Calculated properties

With PET-MAD-S 1.6 (machine-learned potential), we obtain for Al2Cu in I4/mmm (+1% uniaxial strain along [100]) an elastic strain energy of 0.512 meV/atom and a stress along the uniaxial loading direction (positive for tension) of 1.127 GPa. Calculations on RhPt in P4/mmm, No. 123 (biaxially strained by +1.6% in the (110) plane, cell otherwise fixed) with CHGNet 0.3.0 (machine-learned potential) yield an elastic strain energy of 10.55 meV/atom and a half-trace of the in-plane stress tensor (compression negative) of 6.531 GPa. Calculations on CsMnI3 in P63/mmc (-2.4% biaxial strain in the (0001) plane) with CHGNet 0.3.0 (machine-learned potential) yield an elastic strain energy of 2.632 meV/atom and a half-trace of the in-plane stress tensor (compression negative) of -0.446 GPa. With MACE-MPA-0 (machine-learned potential), we obtain for FePtNi2 in P-6m2, No. 187 ([1-100] axis strained uniaxially by -1.2%) an elastic strain energy of 1.010 meV/atom and a stress along the uniaxial loading direction (positive for tension) of -2.180 GPa. With PBE+D3(BJ), we obtain for Ca3AsSb in Pm-3m (+1.2% uniaxial strain along [110]) an elastic strain energy of 0.711 meV/atom and a stress along the uniaxial loading direction (positive for tension) of 0.602 GPa. With PBEsol, we obtain for CoAgCu2Al6 in P3m1, No. 156 ([0001] axis strained uniaxially by -0.8%) (remark: doubtful) an elastic strain energy of 0.734 meV/atom. Calculations on Na5Sb5P6H2 in Cm, No. 8 (applied [100]–[010] shear of +4.5%) with PET-OMat-S (machine-learned potential) yield an elastic strain energy of 1.698 meV/atom and a shearing stress (τ) of 0.507 GPa. Calculations on Mo6CoAg in Pm-3, No. 200 (biaxially strained by +1.6% in the (001) plane, cell otherwise fixed) with EAM (force field) yield an elastic strain energy of 13.96 meV/atom and a half-trace of the in-plane stress tensor (compression negative) of 8.598 GPa. With rev-vdW-DF2, we obtain for h-BN in P63/mmc (+1.6% uniaxial strain along [1-100], other dimensions held) an elastic strain energy of 6.005 meV/atom and a stress along the uniaxial loading direction (positive for tension) of 13.60 GPa. With vdW-DF, we obtain for BaTeSe in Fmmm (-0.5% biaxial strain in the (010) plane) an elastic strain energy of 0.419 meV/atom and a half-trace of the in-plane stress tensor (compression negative) of -0.362 GPa. With AM05, we obtain for ordered Mg0.5Zn0.5O in R-3m, No. 166 (-3% uniaxial deformation along [0001], cell otherwise fixed) an elastic strain energy of 9.541 meV/atom and a stress along the uniaxial loading direction (positive for tension) of -9.613 GPa. Calculations on In2GeSiO7 in Cm, No. 8 (biaxial ε_∥ = +2%, (010) plane) with PBEsol yield an elastic strain energy of 5.468 meV/atom and a half-trace of the in-plane stress tensor (compression negative) of 3.624 GPa. Calculations on Tl6VNbO8 in Amm2 (+1.6% biaxial strain in the (001) plane, other dimensions held) with PET-OMAD-S (machine-learned potential) yield an elastic strain energy of 1.688 meV/atom and a half-trace of the in-plane stress tensor (compression negative) of 0.826 GPa. With PET-OMat-S (machine-learned potential), we obtain for YFe4Al8 in I4/mmm, No. 139 (biaxial ε_∥ = -0.8%, (001) plane) an elastic strain energy of 1.799 meV/atom and a half-trace of the in-plane stress tensor (compression negative) of -2.492 GPa. With PET-MAD-S 1.6+D3(BJ) (machine-learned potential), we obtain for ordered In0.5AlGa0.5S3 in R3, No. 146 (biaxial ε_∥ = +2.4%, (11-20) plane) an elastic strain energy of 10.89 meV/atom and a half-trace of the in-plane stress tensor (compression negative) of 3.795 GPa. With PBEsol+D3(BJ), we obtain for PF5 in P63/mmc (+6.75% shear strain between [1-100] and [0001]) an elastic strain energy of 0.629 meV/atom and a shearing stress (τ) of 0.248 GPa. With PBEsol, we obtain for Ba2CaB2O6 in C2/m, No. 12 (biaxial ε_∥ = -2%, (001) plane) an elastic strain energy of 7.484 meV/atom and a half-trace of the in-plane stress tensor (compression negative) of -4.284 GPa. With LDA, we obtain for Sn6S5Se in Amm2, No. 38 (biaxial ε_∥ = -2%, (001) plane) an elastic strain energy of 8.742 meV/atom and a half-trace of the in-plane stress tensor (compression negative) of -3.054 GPa. Calculations on Hf3TiNb2N6 in C2/m (-3% uniaxial strain along [001]) with PET-OMat-S (machine-learned potential) yield an elastic strain energy of 9.211 meV/atom and a stress along the uniaxial loading direction (positive for tension) of -9.217 GPa. With bond-order (force field), we obtain for zincblende CdSe in F-43m, No. 216 (+1% uniaxial deformation along [110], cell otherwise fixed) an elastic strain energy of 0.765 meV/atom and a stress along the uniaxial loading direction (positive for tension) of 0.783 GPa. With PBEsol, we obtain for orthorhombic La2Ti2O7 in Cmc21, No. 36 (applied [010]–[100] shear of +3.6%) an elastic strain energy of 3.682 meV/atom and a shearing stress (τ) of 2.628 GPa. With MACE-MPA-0 (machine-learned potential), we obtain for Zr2Al3C4 in P63/mmc (-1% uniaxial strain along [11-20]) an elastic strain energy of 1.352 meV/atom and a stress along the uniaxial loading direction (positive for tension) of -3.627 GPa. Calculations on Ba3ZrTi2O9 in Pmm2, No. 25 (biaxial ε_∥ = +2.4%, (001) plane) with rigid-ion Morse (force field) (remark: doubtful) yield an elastic strain energy of 13.98 meV/atom and a half-trace of the in-plane stress tensor (compression negative) of 6.572 GPa. With EAM (force field), we obtain for Co2Ni3Cu2 in R3m, No. 160 (biaxially strained by -3% in the (0001) plane, cell otherwise fixed) an elastic strain energy of 27.65 meV/atom and a half-trace of the in-plane stress tensor (compression negative) of -14.46 GPa. With PBE, we obtain for PbSnSTe in R3m (+1.2% biaxial strain in the (11-20) plane) an elastic strain energy of 1.222 meV/atom and a half-trace of the in-plane stress tensor (compression negative) of 0.647 GPa. With PET-OMAD-S (machine-learned potential), we obtain for an atomically thin sheet of PdTa2S5Se (uniaxially strained by +3% along a shortest lattice vector) an elastic strain energy of 8.627 meV/atom and a uniaxial membrane stress (negative in compression) of 2.741 N/m. Calculations on TiVO4 in Cmmm, No. 65 (biaxial ε_∥ = +1.5%, (100) plane) with PET-OMat-S (machine-learned potential) yield an elastic strain energy of 7.820 meV/atom and a half-trace of the in-plane stress tensor (compression negative) of 7.695 GPa. With PET-OMat-S (machine-learned potential), we obtain for ScCo4Al8 in I4/mmm, No. 139 (biaxially strained by +1.6% in the (110) plane, cell otherwise fixed) an elastic strain energy of 6.349 meV/atom and a half-trace of the in-plane stress tensor (compression negative) of 4.420 GPa. Calculations on Co3InPbS2 in R-3m (-3% biaxial strain in the (0001) plane) with PET-OMat-S (machine-learned potential) yield an elastic strain energy of 17.64 meV/atom and a half-trace of the in-plane stress tensor (compression negative) of -6.275 GPa. Calculations on Mg4Zn3O7 in R3m, No. 160 (biaxial ε_∥ = +0.5%, (0001) plane) with rigid-ion Morse (force field) yield an elastic strain energy of 0.527 meV/atom and a half-trace of the in-plane stress tensor (compression negative) of 1.791 GPa. With MACE-MPA-0 (machine-learned potential), we obtain for ordered Hf0.5Zr0.5GeO4 in I-4, No. 82 (biaxial ε_∥ = -4.5%, (001) plane) an elastic strain energy of 60.04 meV/atom and a half-trace of the in-plane stress tensor (compression negative) of -20.33 GPa. With CHGNet 0.3.0+D3(BJ) (machine-learned potential), we obtain for ordered K0.5Li0.5BiO3 in R32, No. 155 ([1-100] axis strained uniaxially by -2%) an elastic strain energy of -1.517 meV/atom and a stress along the uniaxial loading direction (positive for tension) of -2.425 GPa.